Calculated properties

## Ir16 Li1 O48 Sr7 [#8]
DFT-r2SCAN results
density: 7.40 g cm⁻³
energy above the lowest-energy combination of other phases: 33 meV atom⁻¹
atomization energy per atom: 5.01 eV atom⁻¹

## Al5 Nb1 Si1 Ti1 [#123]
DFT-r2SCAN results
density: 4.12 g cm⁻³
energy above the lowest-energy combination of other phases: 22 meV atom⁻¹
atomization energy per atom: 4.65 eV atom⁻¹
DOS at the Fermi level: 0.33 per eV per atom

## Ti2O (dititanium oxide) [#136]
DFT-r2SCAN results
mean atomic volume: 12.2 A^3/atom

## BaNb2MoO6 [Cmcm], (001) surface
DFT-r2SCAN results
ionization energy: 1.60 eV